Calculated properties

C4H24Cl7LuN4 (Pba2) by r²SCAN+rVV10 => ΔE_f -0.71 eV per atom
Sc2Po3 (C2/m) by r²SCAN+rVV10 => real part ε_1 of the complex permittivity for 633 nm light 8.5, imaginary part of the dielectric function at 633 nm 18
Hf1 Ni2 Pd1 (P4/mmm) by DFT-r2SCAN => ΔE_f -0.56 eV per atom
B1 Nb1 O4 (I-4) by DFT-r2SCAN => energy above the hull (EAH) 161 meV per atom, E_coh 6.63 eV per atom, density ρ 2.62 g/cm³; vs experiment: B1 Nb1 O4 (zircon type, I41/amd): density = 5.27 g/cm³ (X-ray density)
Bi1 Pt7 (Fm-3m) by DFT-r2SCAN => optical reflectivity R at 450 nm 58 %, optical reflectivity R at 550 nm 58 %, optical reflectivity R at 633 nm 60 %, optical reflectivity R at 650 nm 60 %
LaAcMgO4 (Cmcm) by DFT-HSE06 => theoretical energy gap 3.78 eV
Nb2Pt9Ga (P4/mmm) by DFT-r2SCAN => Ga 4p orbital occupancy per atom 2.2, band center ε_4p − E_F of occupied Ga states -5.22 eV
Y3Ag2Zn4 (C2/m) by DFT-r2SCAN => interband ε_2 at 3 eV 4.8, interband ε_2 at 5 eV 7.1
Ge1 O1 Se1 (I212121) by DFT-r2SCAN => energy offset between the first and second valence bands 1.47 eV
Ca2 Cu1 Ge3 Ni4 (P-4m2) by DFT-r2SCAN => plasma frequency ω_p 4.68 eV, root-mean-square Fermi velocity 4.76 ×10⁵ m/s, ρλ 11.0 ×10⁻¹⁶ Ω m², lowest Drude plasma frequency 3.76 eV, maximum plasma energy ħω_p 5.07 eV, best-axis ρλ 9.10 ×10⁻¹⁶ Ω m²
Bi2 Ca1 Pd6 (P-3m1) by DFT-r2SCAN => optical reflectivity R at 450 nm 48 %, optical reflectivity R at 550 nm 52 %, optical reflectivity R at 633 nm 60 %, optical reflectivity R at 650 nm 60 %
Al1 Rh2 Si2 (P-3m1) by DFT-r2SCAN => elastic constant C11 267 GPa, elastic constant C12 97.1 GPa, elastic constant C13 140 GPa, elastic constant C33 373 GPa, elastic constant C44 45.8 GPa, elastic constant C14 -3.6 GPa
O4 Ti1 V1 (C2) by DFT-HSE06 => maximum absolute site-projected moment within V spheres 0.79 μ_B
Sn1 Te5 Y6 (C2/m) by r²SCAN+rVV10 => DOS at E_F 0.46 per eV per atom
Co3 Si2 Y1 (Imma) by DFT-r2SCAN => interband ε_2 at 0.5 eV 61, interband ε_2 at 0.75 eV 40, interband ε_2 at 1 eV 32, interband ε_2 at 1.25 eV 29, interband ε_2 at 1.5 eV 25, interband ε_2 at 2 eV 17
Ca2 Hf1 O6 Ti1 (P21/c) by DFT-r2SCAN => electron effective mass for density of states calculations 1.5 m_e, N_C (300 K) 4.5e+19 cm⁻³, energy separation to the next conduction band 0.02 eV, hole effective mass m_h* 2.0 m_e, m*_DOS,h 2.8 m_e, hole effective density of states (Nv) at 300 K 1.2e+20 cm⁻³